Simulation summary

Calculations on LiSr2AlSi2 [Ibam] with DFT-r2SCAN yield a main component Vzz of the EFG tensor at Li of 0.06 ×10²¹ V/m², an asymmetry parameter η of the Li EFG tensor of 0.52, a Li quadrupolar coupling constant CQ (absolute value) of 0.055 MHz, a highest-frequency Li NQR line of 0.029 MHz, a main component Vzz of the EFG tensor at Sr of 2.40 ×10²¹ V/m² and an asymmetry parameter η of the Sr EFG tensor of 0.98.
Calculations on Ba2PbAs2O8 [#166] with DFT-r2SCAN yield a main component Vzz of the EFG tensor at As of -2.71 ×10²¹ V/m², an asymmetry parameter η of the As EFG tensor of 0.00, an As quadrupolar coupling constant CQ (absolute value) of 20.4 MHz and a highest-frequency As NQR line of 10.2 MHz.